* (11-20) face of alpha-AlF3, ligand transfer F* + BCl3 → Cl* + BFCl2, which hands Cl to a top Al atom (originally bonded to 5 F), surface area of 1.39 nm² per cell: rev-vdW-DF2//r²SCAN+rVV10 (remark: not checked against measurements) energy of adsorption before the reaction step (negative if bound) -1.04 eV, ΔE_rxn (separated reactants → separated products) -0.27 eV, energy of the adsorbed products relative to the separated reactants, before desorption -0.75 eV, E_des(product) 0.47 eV
* clean InP (110), reaction AsH2C(CH3)3(g) → AsH2* + C(CH3)3* (dissociative adsorption; AsH2 goes to the In atom and C(CH3)3 to the P atom) at two bonded surface atoms (bare In and bare P), A = 1.47 nm² per surface cell: rev-vdW-DF2//r²SCAN+rVV10 (remark: not checked against measurements) energy of adsorption before reaction, with negative values for bound states -0.84 eV, ΔE_rxn from the separated reactants to the product -1.18 eV
* hydroxylated HfO2(-111) of the monoclinic phase, with 2.3 terminal and 2.3 bridging OH groups per nm², reaction O-H* + AlBr3 → O-AlBr2* + HBr (first ligand exchange), in-plane supercell area of 1.31 nm²: HSE06-D3(BJ)//r²SCAN+rVV10 (remark: not checked against measurements; other bonds change too; that state lies past the path's highest saddle) energy change on reactant adsorption (adsorbed minus separated) -3.60 eV
* H-terminated Si0.5Ge0.5(100)-(2×1) with one H per dimer atom, etch step (*Ge)2(*SiH)Ge• + IF5(g) → (*Ge)2(*SiH)GeF + IF4(g) (the dangling bond taking F from IF5), simulation cell of 1.22 nm²: RPBE//r²SCAN+rVV10 (remark: not checked against measurements; one random arrangement of the alloy) energy change on adsorption of the intact reactant (negative if bound) 0.18 eV
* Si(110) surface with each topmost Si atom bonded to one H atom, etch step (*Si)(*SiH)2SiI + HI(g) → (*SiH)2SiI2 + *SiH (HI breaking the Si-Si back bond), simulation cell of 1.25 nm²: RPBE//r²SCAN+rVV10 (remark: not checked against measurements) energy change on adsorption of the intact reactant (negative if bound) 0.08 eV, reaction energy ΔE_r (product relative to isolated reactants) 0.13 eV
* fluorinated α-Al2O3(0001), with 10.2 F per nm², ligand transfer F* + AlH(CH3)2 → H* + AlF(CH3)2, which hands H to a top Al atom (originally bonded to 2 O and 2 F), 1.37 nm² cell: RPBE//r²SCAN+rVV10 (remark: not checked against measurements; the starting site has a lower form) energy of adsorption before the reaction step (negative if bound) -1.07 eV, ΔE_rxn (separated reactants → separated products) -0.28 eV, energy of the adsorbed products relative to the separated reactants, before desorption -1.16 eV, E_des(product) 0.88 eV
* hydroxylated wurtzite ZnO (10-10) with terminal OH, bridging OH and H2O densities of 3.0, 3.0 and 3.0 nm⁻² respectively, reaction O-H* + Ti(OiPr)4 → O-Ti(OiPr)3* + iPrOH (first ligand exchange), A = 1.34 nm² per surface cell: r²SCAN+rVV10 (remark: not checked against measurements) energy of adsorption before reaction, with negative values for bound states -1.65 eV, ΔE_rxn from the separated reactants to the separated products -0.06 eV, reaction energy at the most stable site found, from separated reactants to separated products -0.91 eV, E(adsorbed products) − E(separated reactants), before desorption -1.41 eV, energy required to desorb the gaseous product 1.36 eV
* Cl-terminated α-cristobalite SiO2(101) (4.9 Cl nm⁻²), etch step (*O)SiCl3 + HCl(g) → *OH + SiCl4(g) (HCl breaking the last Si-O back bond; once the site has reacted with 2 HCl), simulation cell of 1.63 nm²: HSE06-D3(BJ)//r²SCAN+rVV10 with a CCSD(T) cluster correction (remark: not checked against measurements) energy change on adsorption of the intact reactant (negative if bound) -0.22 eV, ΔE (separated reactants → separated products) 0.64 eV, reaction energy ΔE_r (free reactants to adsorbed products, desorption excluded) 0.16 eV, E_des of the gaseous product 0.48 eV
* clean In0.5Ga0.5As (110), reaction Ga(CH3)3(g) → Ga(CH3)2* + CH3* (dissociative adsorption; Ga(CH3)2 goes to the As atom and CH3 to the Ga atom) at two bonded surface atoms (bare Ga and bare As), A = 1.46 nm² per surface cell: r²SCAN+rVV10 (remark: not checked against measurements; one random arrangement of the alloy) energy of adsorption before reaction, with negative values for bound states -1.05 eV, ΔE_rxn from the separated reactants to the product -1.34 eV
* GaN(10-10) with NH2 and H coadsorbed on all surface Ga and N sites, respectively (one per site), reaction N-GaMe2* + N2H4 → N-GaMe(NHNH2)* + CH4 (co-reactant's ligand exchange; following N-H* + GaMe3 → N-GaMe2* + CH4; the grafted Ga is bonded to one N and one NH2 of the surface), in-plane supercell area of 0.99 nm²: RPBE//r²SCAN+rVV10 (remark: not checked against measurements) energy change on reactant adsorption (adsorbed minus separated) 0.12 eV, ΔE_rxn (separated reactants → separated products) -0.58 eV, energy of reaction with all products still adsorbed, relative to the isolated reactants -0.39 eV, ΔE_des (gaseous product) -0.20 eV
* hydroxylated bixbyite Y2O3(111), with 3.1 bridging OH per nm², reaction O-H* + SiH3(NiPr2) → O-SiH3* + HNiPr2 (first ligand exchange), 1.94 nm² cell: HSE06-D3(BJ)//r²SCAN+rVV10 (remark: not checked against measurements) energy of adsorption before reaction, with negative values for bound states -1.60 eV, ΔE_rxn from the separated reactants to the separated products -0.31 eV, reaction energy at the most stable site found, from separated reactants to separated products -1.11 eV, E(adsorbed products) − E(separated reactants), before desorption -1.25 eV, energy required to desorb the gaseous product 0.94 eV
* hydroxylated anatase TiO2(001) (4.7 terminal OH nm⁻²), reaction O-H* + Ti(C5Me5)(OMe)3 → O-Ti(C5Me5)(OMe)2* + MeOH (first ligand exchange), A = 1.28 nm² per surface cell: r²SCAN+rVV10 (remark: not checked against measurements) energy of adsorption before reaction, with negative values for bound states -1.38 eV, ΔE_rxn from the separated reactants to the separated products -0.53 eV, reaction energy at the most stable site found, from separated reactants to separated products -1.02 eV, E(adsorbed products) − E(separated reactants), before desorption -1.17 eV, energy required to desorb the gaseous product 0.64 eV
* bare β-Ga2O3(010) slab, etch step CH3F(g) → CH3 (on 1 O) + F (on 2 Ga), with the surface's Ga-O parted (CH3F breaking its C-F bond), simulation cell of 1.37 nm²: RPBE//r²SCAN+rVV10 (remark: not checked against measurements; the surface is metastable, as it has a lower form) energy change on adsorption of the intact reactant (negative if bound) -0.21 eV, reaction energy ΔE_r (product relative to isolated reactants) -1.45 eV
* Ge(110) surface with each topmost Ge atom bonded to one H atom, etch step (*Ge)(*GeH)2Ge(CH3) + H2O(g) → (*Ge)(*GeH)Ge(CH3)(OH) + *GeH2 (H2O breaking the Ge-Ge chain bond), simulation cell of 1.36 nm²: HSE06-D3(BJ)//r²SCAN+rVV10 (remark: not checked against measurements) energy change on adsorption of the intact reactant (negative if bound) -0.18 eV, reaction energy ΔE_r (product relative to isolated reactants) 1.54 eV, reaction energy at the most favourable site found (product relative to separated reactants) 1.41 eV
* hydroxylated bixbyite In2O3(111), with 3.4 bridging OH per nm², reaction O-InMe2* + O3 → O-InMe(CH2-OOOH)* (oxidant's insertion; following O-H* + InMe3 → O-InMe2* + CH4; the grafted In is bonded to one O and one OH of the surface), 1.78 nm² cell: RPBE//r²SCAN+rVV10 (remark: not checked against measurements) energy of adsorption before reaction, with negative values for bound states 0.31 eV, ΔE_rxn from the separated reactants to the product -1.41 eV, reaction energy relative to the separated reactants, product at the best site found -1.14 eV
* Ge(001)-2x1:H, reaction AsH3(g) + H* → AsH2* + H2(g) (exchange with a surface group; the two bonds swap partners) at a surface Sn atom next to Ge, A = 2.56 nm² per surface cell: ωB97M-V//r²SCAN+rVV10 with a CCSD(T) cluster correction (remark: not checked against measurements) energy of adsorption before reaction, with negative values for bound states -0.25 eV, ΔE_rxn from the separated reactants to the separated products -0.64 eV, E(adsorbed products) − E(separated reactants), before desorption -0.72 eV, energy required to desorb the gaseous product 0.08 eV
* Ir(111) surface, no adsorbates or surface termination groups, reaction RuCp2 → Ru(C5H5)* + C5H5* (dissociative adsorption), A = 1.02 nm² per surface cell: rev-vdW-DF2//r²SCAN+rVV10 (remark: not checked against measurements) energy of adsorption before reaction, with negative values for bound states -0.70 eV
* unpassivated MgO(100) surface, reaction H2 → H* + H* (dissociative adsorption), A = 1.41 nm² per surface cell: HSE06-D3(BJ)//r²SCAN+rVV10 (remark: not checked against measurements) energy of adsorption before reaction, with negative values for bound states -0.11 eV
* β-Si3N4(0001) with surface Si-H and NH densities of 6.0 and 6.0 nm⁻², etch step (*N)2(*NH)SiH + HCl(g) → (*N)(*NH)SiHCl + *NH (HCl breaking the Si-N back bond (to *N)), simulation cell of 1.50 nm²: HSE06-D3(BJ)//r²SCAN+rVV10 with a CCSD(T) cluster correction (remark: not checked against measurements) energy change on adsorption of the intact reactant (negative if bound) -0.28 eV, reaction energy ΔE_r (product relative to isolated reactants) 0.98 eV
* Al(111) surface, no adsorbates or surface termination groups, reaction CCTBA → CO* + C11H10Co2O5* (dissociative adsorption), A = 1.10 nm² per surface cell: r²SCAN+rVV10 (remark: not checked against measurements; a more strongly bound state lies off this path) energy of adsorption before reaction, with negative values for bound states -0.57 eV
* LiF surface with (100) orientation, ligand transfer F* + SiHCl(CH3)2 → H* + SiFCl(CH3)2, which hands H to a top Li atom (originally bonded to 5 F), surface area of 1.18 nm² per cell: RPBE//r²SCAN+rVV10 (remark: not checked against measurements) energy of adsorption before the reaction step (negative if bound) 0.24 eV, overall reaction energy for the lowest-energy surface structure found, separated reactants to separated products 1.15 eV
* bare Ti(0001), reaction H2O → OH* + H* (dissociative adsorption), 1.19 nm² cell: RPBE//r²SCAN+rVV10 (remark: not checked against measurements; its electronic state is in doubt; r2SCAN+rVV10's magnetism here may be an artefact) energy of adsorption before reaction, with negative values for bound states -0.38 eV, ΔE_rxn from the separated reactants to the product -2.71 eV, reaction energy relative to the separated reactants, product at the best site found -3.12 eV
* ZnF2(110) with one added ZnF2 unit, ligand transfer F* + SiHCl(CH3)2 → Cl* + SiHF(CH3)2, which hands Cl to the added Zn atom (originally bonded to 5 F), 1.65 nm² cell: ωB97M-V//r²SCAN+rVV10 (remark: not checked against measurements) energy of adsorption before the reaction step (negative if bound) -1.04 eV, energy of the adsorbed products relative to the separated reactants, before desorption -1.54 eV, overall reaction energy for the lowest-energy surface structure found, separated reactants to separated products -0.80 eV
* bare zinc-blende ZnS(110), etch step CH2F2(g) → CH2F (on 1 S) + F (on 1 Zn) (CH2F2 breaking its C-F bond), 1.22 nm² cell: r²SCAN+rVV10 (remark: not checked against measurements) energy of adsorption before the reaction step (negative if bound) -0.42 eV, ΔE from the separated reactants to the product 0.06 eV
* clean GaAs (110), reaction Sb(CH3)3(g) → Sb(CH3)2* + CH3* (dissociative adsorption; Sb(CH3)2 goes to the As atom and CH3 to the Ga atom) at two bonded surface atoms (bare Ga and bare As), A = 1.35 nm² per surface cell: RPBE//r²SCAN+rVV10 (remark: not checked against measurements) energy of adsorption before reaction, with negative values for bound states -0.13 eV, ΔE_rxn from the separated reactants to the product -0.13 eV
* (100) HfF4 with one additional HfF4 unit, ligand transfer F* + Sn(acac)2 → acac* + SnF(acac), which hands acac to the added Hf atom (originally bonded to 6 F), surface area of 1.52 nm² per cell: ωB97M-V//r²SCAN+rVV10 (remark: not checked against measurements) energy of adsorption before the reaction step (negative if bound) -1.75 eV, ΔE_rxn (separated reactants → separated products) -1.06 eV, energy of the adsorbed products relative to the separated reactants, before desorption -2.60 eV, E_des(product) 1.54 eV, overall reaction energy for the lowest-energy surface structure found, separated reactants to separated products -1.27 eV
* H-covered InN(000-1), reaction SiH2(g) + H* → SiH3* (insertion in a surface bond) at a surface N atom, H on three top atoms in four, 1.30 nm² cell: r²SCAN+rVV10 (remark: not checked against measurements; a structure isn't fully relaxed) energy of adsorption before reaction, with negative values for bound states -3.71 eV, ΔE_rxn from the separated reactants to the product -3.32 eV
* H-capped 4H-SiC(11-20), reaction NH3(g) + H* → NH2* + H2(g) (exchange with a surface group; the two bonds swap partners) at a surface Si atom, in-plane supercell area of 1.07 nm²: HSE06-D3(BJ)//r²SCAN+rVV10 with a CCSD(T) cluster correction (remark: not checked against measurements) energy change on reactant adsorption (adsorbed minus separated) -0.17 eV, ΔE_rxn (separated reactants → separated products) -0.40 eV, energy of reaction with all products still adsorbed, relative to the isolated reactants -0.45 eV, ΔE_des (gaseous product) 0.05 eV
* bare monoclinic ZrO2(-111), reaction Sn(NMe2)4 → Sn(NMe2)3* + NMe2* (dissociative adsorption), 1.33 nm² cell: RPBE//r²SCAN+rVV10 (remark: not checked against measurements) energy change on reactant adsorption (adsorbed minus separated) 0.32 eV, ΔE_rxn (separated reactants → product) 0.85 eV, ΔE from the isolated reactants to the product at the lowest-energy site found -0.20 eV
* clean α-MoO3(010), ligand transfer O* + CH3COCl → O-CO(CH3)* + Cl*, which hands Cl to a top Mo atom (originally bonded to 6 O), surface area of 1.29 nm² per cell: HSE06-D3(BJ)//r²SCAN+rVV10 (remark: not checked against measurements; the slab may be too thin) energy of adsorption before the reaction step (negative if bound) -0.35 eV, ΔE from the separated reactants to the product 0.49 eV
* H-passivated diamond(001) (2×1), reaction SiH3(g) + H* → SiH4(g) (abstraction by a radical) at a surface C atom, A = 1.01 nm² per surface cell: RPBE//r²SCAN+rVV10 (remark: not checked against measurements) energy of adsorption before reaction, with negative values for bound states 0.07 eV, ΔE_rxn from the separated reactants to the separated products 0.55 eV, E(adsorbed products) − E(separated reactants), before desorption 0.67 eV, energy required to desorb the gaseous product -0.12 eV
* hydroxylated rutile SnO2(110) with 4.7 terminal OH and 4.7 μ-OH per nm², reaction O-GaEt2* + H2O → O-GaEt(OH)* + C2H6 (co-reactant's ligand exchange; following O-H* + GaEt3 → O-GaEt2* + C2H6; the grafted Ga is bonded to one O and one OH of the surface), A = 1.29 nm² per surface cell: r²SCAN+rVV10 (remark: not checked against measurements; sensitive to the slab's thickness) energy of adsorption before reaction, with negative values for bound states -0.77 eV, ΔE_rxn from the separated reactants to the separated products -1.28 eV, reaction energy at the most stable site found, from separated reactants to separated products -1.41 eV, E(adsorbed products) − E(separated reactants), before desorption -1.52 eV, energy required to desorb the gaseous product 0.24 eV